First-principles data

| compound | symmetry | theory | remark | excess enthalpy over a mechanical mixture of R-3 Ag₂IrBr₆ and R-3 Cu₂IrBr₆ [meV atom⁻¹] |
|---|---|---|---|---|
| CuAgIrBr6 | R3 | r2SCAN+D3(BJ)-ATM | doubtful: it includes the strain energy of another functional's geometry | -0.221 |